compound & case & theory & remark & result \\
\hline
5-fold site on the GaF$_3$(01$\bar{1}$2) surface & ligand transfer F* + BBr3 → Br* + BFBr2, which hands Br to a top Ga atom (originally bonded to 5 F), surface area of 2.01 nm² per cell & rev-vdW-DF2//r2SCAN+rVV10 & not checked against measurements & energy of the most strongly bound state found relative to the separated reactants -2.08 eV; reaction energy from the strongest-bound state located to the separated products 1.08 eV \\
amorphous AlF$_3$ & ligand transfer F* + Zn(C2H5)2 → C2H5* + ZnF(C2H5), which hands C2H5 to a top Al atom (originally bonded to 5 F), surface area of 1.39 nm² per cell & r2SCAN+rVV10 & not checked against measurements; one site of one small amorphous model & energy of the most strongly bound state found relative to the separated reactants -1.50 eV; reaction energy from the strongest-bound state located to the separated products 2.20 eV \\
ZnF$_2$(110) slab with one more ZnF$_2$ unit & ligand transfer F* + Hhfac → hfac* + HF, which hands hfac to the added Zn atom (originally bonded to 5 F), surface area of 1.65 nm² per cell & rev-vdW-DF2//r2SCAN+rVV10 & not checked against measurements & energy of the most strongly bound state found relative to the separated reactants -1.70 eV; reaction energy from the strongest-bound state located to the separated products 0.97 eV \\
MgF$_2$ (110) surface & ligand transfer F* + SiBr4 → Br* + SiFBr3, which hands Br to a top Mg atom (originally bonded to 5 F), surface area of 1.58 nm² per cell & HSE06-D3(BJ)//r2SCAN+rVV10 & not checked against measurements & energy of the most strongly bound state found relative to the separated reactants -1.31 eV \\
fluorinated wurtzite ZnO (10$\bar{1}$0) surface with an F coverage of 11.9 nm⁻² & ligand transfer F* + In(CH3)3 → CH3* + InF(CH3)2, which hands CH3 to a top Zn atom (originally bonded to 4 F and 1 O), surface area of 1.34 nm² per cell & rev-vdW-DF2//r2SCAN+rVV10 & not checked against measurements; the surface is metastable, as it has a lower form & energy of the most strongly bound state found relative to the separated reactants -1.62 eV; reaction energy from the strongest-bound state located to the separated products 1.79 eV \\
amorphous AlOF & ligand transfer F* + Al(C2H5)3 → C2H5* + AlF(C2H5)2, which hands C2H5 to a top Al atom (originally bonded to 4 F and 2 O), surface area of 1.39 nm² per cell & HSE06-D3(BJ)//r2SCAN+rVV10 & not checked against measurements; one site of one small amorphous model; the starting site has a lower form & energy of the most strongly bound state found relative to the separated reactants -2.23 eV; reaction energy from the strongest-bound state located to the separated products 1.93 eV \\
InF$_3$ (01$\bar{1}$2) surface & ligand transfer F* + Ga(CH3)3 → CH3* + GaF(CH3)2, which hands CH3 to a top In atom (originally bonded to 6 F), surface area of 1.17 nm² per cell & HSE06-D3(BJ)//r2SCAN+rVV10 & not checked against measurements & energy of the most strongly bound state found relative to the separated reactants -1.97 eV; reaction energy from the strongest-bound state located to the separated products 2.16 eV \\
surface-fluorinated β-Ga$_2$O$_3$(010), 11.6 F nm⁻² & ligand transfer F* + GeCl4 → Cl* + GeFCl3, which hands Cl to a top Ga atom (originally bonded to 3 F and 2 O), surface area of 1.37 nm² per cell & RPBE//r2SCAN+rVV10 & not checked against measurements; the surface is metastable, as it has a lower form & energy of the most strongly bound state found relative to the separated reactants 0.27 eV \\
5-fold site on the ScF$_3$(100) surface & ligand transfer F* + SiBr4 → Br* + SiFBr3, which hands Br to a top Sc atom (originally bonded to 5 F), surface area of 1.62 nm² per cell & ωB97M-V//r2SCAN+rVV10 & not checked against measurements & energy of the most strongly bound state found relative to the separated reactants -1.44 eV; reaction energy from the strongest-bound state located to the separated products 0.82 eV \\
LaF$_3$ (0001) surface & ligand transfer F* + HI → I* + HF, which hands I to a top La atom (originally bonded to 9 F), surface area of 1.33 nm² per cell & RPBE//r2SCAN+rVV10 & not checked against measurements & energy of the most strongly bound state found relative to the separated reactants -0.09 eV \\